Calculated properties

[a mean-field microkinetic model on r2SCAN+rVV10//rev-vdW-DF2 (worse than guessing on published processes)] thermal ALD of IrAl on Al/Ir-terminated IrAl(110) from Ir(acac)(CO)2, then AlH(CH3)2, doses: 10 Pa for 2 s then 100 Pa for 10 s, with 5 s purges, acac: acetylacetonate (remark: this model missed its lab check; growth from the precursor alone may be false; the model has no sink for the precursor's carbon, so any that stays limits growth; no growth of IrAl, with solid C favoured; that may be false, as this functional puts deposition too far uphill): net Al growth per cycle at 200 °C = 0.00 atoms/nm², net Ir growth per cycle at 200 °C = 0.00 atoms/nm²
[a mean-field microkinetic model on r2SCAN+rVV10//rev-vdW-DF2 (worse than guessing on published processes)] thermal ALD of RhAl on Al/Rh-terminated RhAl(110) from RhH(PF3)4, then Al(CH3)2Cl, then H2, doses: 10 Pa for 2 s then 100 Pa for 10 s then 100 Pa for 10 s, with 5 s purges (remark: this model missed its lab check; growth from the precursor alone may be false; unlimited, CVD-like growth from an endless supply of gas, with solid AlP favoured): net Al growth per cycle at 300 °C = 0.25 atoms/nm², net Rh growth per cycle at 300 °C = 0.24 atoms/nm², net Al growth per cycle at 400 °C = 0.48 atoms/nm², net Rh growth per cycle at 400 °C = 0.35 atoms/nm²